Simulation summary

| Crystal | Case | Theory | Result |
|---|---|---|---|
| AlN(10-10), with one OH on each top Al and one H on each top N | band of the Al-O stretch of OH bonded to Al (mixed with the bend of OH bonded to Al; motion of the slab's own bonds; 4 modes per cell) at the reacting site before the step O-H* + HfCl4 → O-HfCl3* + HCl, 0.9 nm² cell | rev-vdW-DF2 | mean length of the stretching bonds 1.752 Å |
| quartz-type GeO₂ | N-P pair (NO–PGe), charge 0, C1 symmetry, local vibrational mode: the highest of 7, shared by the defect's P and N | r2SCAN | share of the mode's kinetic energy (on the defect's N) 0.76; share of the mode's kinetic energy (on the defect's P) 0.21; angle of the motion from the c axis (for the defect's N) 47 degrees |